RPBE//rev-vdW-DF2 run on elementary step *CH3CHCH2N(CH3)CH3 → *CH3CHCHN(CH3)CH3 + *H on the Ni/Si-terminated (010) facet of NiSi in the cell setting with b < a < c (remark: a much lower path may exist) finished: activation barrier from the adsorbed reactant = 0.94 eV